Formula	Case	Functional	Remark	Result
reaction Rh(EtCp)(chd)(g) → Rh(s) + chd(g) + 7/6 C6H6(g) + H2(g)	chd: 1,3-cyclohexadiene	CCSD(T) with measured sublimation enthalpies	-	enthalpy change of the reaction at 298 K 0.32 eV
am-Ga$_{2}$O$_{3}$	Ga atom (neighbours O at 1.84, 1.85 and 1.89 Å; nearest metal Ga at 3.17 Å; 3.75 Å from the defect) with the most spin in its sphere at an O vacancy holding two H (charge +1; as one H on metal and a hydroxyl; the missing O was bonded to 3 Ga; nearest metals Ga at 2.0 Å, Ga at 2.2 Å, Ga at 2.6 Å, Ga at 2.7 Å and Ga at 2.9 Å)	HSE06 on r2SCAN geometries	not checked against measurements; a learned potential made the glass; this method's Ga and In couplings were 30 to 70% too small in two measured radicals; the isotropic part lacks core polarization; this form is never the stable one in HSE06	⁶⁹Ga isotropic hyperfine coupling constant 2897 MHz; smallest-magnitude principal value of the ⁶⁹Ga hyperfine tensor 2812 MHz; ⁶⁹Ga hyperfine coupling A$_{yy}$ (intermediate-magnitude principal value) 2813 MHz; ⁶⁹Ga hyperfine coupling A$_{zz}$ (largest-magnitude principal value) 3064 MHz